DFT results

According to r2SCAN meta-GGA, Cs3Al3Ti4SiO16 [P-42m] has a bulk modulus B of 95 GPa.

At the Boltzmann equation in PET-OMat, on a structure that the potential relaxed and DFT didn't level, KGe2VO6 [Cmc21] (temperature: 300) shows an average κL at room temperature (MLIP, BTE) of 4.90 W/mK, a largest eigenvalue of the κl tensor at room temperature (MLIP + BTE) of 7.55 W/mK, a min. principal κL (300 K, BTE, MLIP) of 0.57 W/mK, a ratio of largest to smallest principal lattice thermal conductivity at room temperature from the phonon Boltzmann equation with a machine-learnt potential of 13.21, a MLIP-BTE average κ_lat at room temperature with no isotope scattering of 4.96 W/mK and a mode-averaged relative phonon linewidth ⟨Γ/ω⟩ (MLFF + BTE, 300 K) of 2.63 %.

At the a thermal average over PBEsol's bands (fitted to HSE06's, with spin-orbit coupling) level, wurtzite boron monoarsenide [P6_3mc, No. 186] (carriers: holes) shows a hole conductivity effective mass (HSE06 bands) of 0.355 m₀.

In experiments on Sr2Nb2O7 (Cmc21), the density is 5.206 g/cm³ (from XRD lattice parameters). At the r2SCAN meta-GGA level, strontium pyroniobate (Sr2Nb2O7) [Ima2, No. 46] shows a crystallographic density Dx of 5.14 g/cm3, a decomposition energy ΔEd (compound minus competing phases) of 35 meV/atom and a cohesive energy Ec of 6.47 eV per atom.

According to r2SCAN meta-GGA, RbAg2Au3 [Cmmm] has a crystallographic density Dx of 11.07 g/cm3, a decomposition energy ΔEd (compound minus competing phases) of 38 meV/atom, a cohesive energy Ec of 2.94 eV per atom and a N(EF) of 0.23 per eV per atom.

According to r2SCAN meta-GGA, LiSc2O3 [Immm] has a volume of 10.3 Å³/atom.

At the r2SCAN meta-GGA level, FK2Na5 [P-3m1, No. 164] shows a r2SCAN square-wire resistivity ρ (w = 8 nm, T = 300 K) of 15.2 uOhm cm.

According to r2SCAN meta-GGA, GeNi3O8(11-23) surface [R-3m, No. 166] (spin-restricted) has a workfunction of 6.70 eV.

At the r2SCAN meta-GGA level, AlS [P2/m] shows a formation enthalpy of -0.99 eV per atom.

According to r2SCAN meta-GGA, Li5Mg5Ga2 [C2/m] has a ratio of the second-largest to the largest principal plasma energy of 0.93, a flat-surface solar absorptance of 26 %, a visible light transmittance of a film 200 nm thick of 0.00 %, a plasmonic FOM (−Re ε/Im ε) at 555 nm of 1.22, a reflectance R at λ = 555 nm of 77 % and a variation of reflectance R with polarisation at 555 nm of 4 points.

At the HSE06+D3 level, ordered In0.5Ga0.5Te [R3m, No. 160] shows a calculated smallest valence-to-conduction band separation at the same k-point of 0.87 eV, a crystallographic density Dx of 5.86 g/cm3 and a decomposition energy ΔEd (compound minus competing phases) of 25 meV/atom.

According to r2SCAN+rVV10, BeCl2 [P42/nmc] has a rigidity modulus of 18 GPa and a Young's modulus of 44 GPa.

According to HSE06 hybrid DFT, LaBiThO2 [I4mm] has a volume of 21.7 Å³/atom.

At the r2SCAN meta-GGA level, Ba9La2O36Ti12(401) surface [Cm, No. 8] (remark: may be polar) shows an E_surf of 1.20 J m-2.

At the r2SCAN+rVV10 level, Sr3LaBi3 [P213] shows a magnetization M of 0.00 μ_B/atom.

According to r2SCAN meta-GGA, K4CaP14 [P1] has a crystallographic density Dx of 1.85 g/cm3 and a cohesive energy Ec of 3.27 eV per atom.

At the r2SCAN+rVV10 level, LaS2Tl [R-3m, No. 166] shows a formation enthalpy of -1.74 eV per atom.

According to HSE06+D3, CuTa2HS4 [Pmma] has a calculated smallest valence-to-conduction band separation at the same k-point of 1.75 eV and a crystallographic density Dx of 7.95 g/cm3.

At the r2SCAN meta-GGA level, ScAsS [Pnma] shows a rigidity modulus of 40 GPa and a Young's modulus of 97 GPa.

According to r2SCAN+rVV10, O20Sb4Si4SrTl2 [Pc, No. 7] has a formation enthalpy of -2.24 eV per atom.

According to HSE06 hybrid DFT, AgLaO6Ti2 [R32, No. 155] has a calculated band-gap energy of 2.96 eV.

When BeTe (zinc blende, F-43m) is measured, the smallest direct gap is 4.1 eV (300 K, optical reflection). At the evGW0 from r2SCAN level, BeTe [P63mc] shows an evGW0 direct band gap of 4.30 eV.

At the DFT-LDA level, BSi2Ti6 [P-62m, No. 189] shows a spin-fluctuation repulsion parameter μₛ of 0.17.

According to Boltzmann equation in the hybrid HSE06, B2AsP [I-42d] (temperature: 300) has a Tr(κph)/3 at room temperature at the HSE06 level of 292.3 W/mK, a lattice thermal conductivity along the least conductive direction at room temperature (BTE, HSE06) of 290.59 W/mK, a max-to-min anisotropy ratio of the phonon thermal conductivity at room temperature from HSE06 BTE calculations of 1.01, an average phonon linewidth as a percentage of frequency at room temperature from a BTE calculation at the HSE06 level of 0.10 % and a wave-like tunneling fraction of κL at room temperature from the Boltzmann transport equation with HSE06 of 0.00 %.